First-principles data

When orthorhombic Ra4TeSe3 (space group Pmmm) is calculated with r2SCAN+rVV10, the number of 5s electrons per tellurium atom in filled states is 1.9, the occupied Te 5s band centre relative to the VBM is -9.13 eV, the number of 5p electrons per tellurium atom in filled states is 5.5, the occupied Te 5p band centre relative to the VBM is -0.70 eV, the number of 4p electrons per selenium atom in filled states is 5.5 and the occupied Se 4p band centre relative to the VBM is -0.82 eV. We ran r²SCAN on Eu3OsO7 (space group Cmcm) and found that its average QTAIM atomic volume of Eu is 15.2 Å3, its average QTAIM atomic volume of Os is 10.5 Å3 and its average QTAIM atomic volume of O is 13.1 Å3. When PtVSe4 (space group Cm) is calculated with r2SCAN+rVV10, the V–Se nearest-neighbor distance is 2.37 Å and the Pt–Se nearest-neighbor distance is 2.49 Å. When monoclinic InMnLiBr4 (space group P21/m) is calculated with r2SCAN+U+rVV10, the ΔE to next VB (same spin) is 0.16 eV. We ran r²SCAN on trigonal Ti8Si2C3N3 (space group P-3m1) and found that its width of the photon-energy range with hyperbolic dispersion is 0.00 eV and its mean imaginary part of the interband dielectric function from 800 to 2500 nm is 43. When orthorhombic AuMg2Ge (space group Pmmn) is calculated with r²SCAN, the partial DOS of Au 5d states at E_F per eV and Au atom is 0.046, the partial DOS of Ge 4s states at E_F per eV and Ge atom is 0.054 and the partial DOS of Ge 4p states at E_F per eV and Ge atom is 0.33. We ran r²SCAN on Au2Zn4Ga (space group C2/m) and found that its partial DOS of Au 5d states at E_F per eV and Au atom is 0.056, its partial DOS of Zn 3d states at E_F per eV and Zn atom is 0.006, its partial DOS of Ga 4s states at E_F per eV and Ga atom is 0.081 and its partial DOS of Ga 4p states at E_F per eV and Ga atom is 0.42. When monoclinic BeNi2Sc2 (space group C2/c) is calculated with r²SCAN, the number of 3d electrons per scandium atom in filled states is 1.8, the barycentre of the filled part of the Sc 3d band referenced to the Fermi energy is -2.09 eV, the number of 3d electrons per nickel atom in filled states is 8.8 and the barycentre of the filled part of the Ni 3d band referenced to the Fermi energy is -2.31 eV.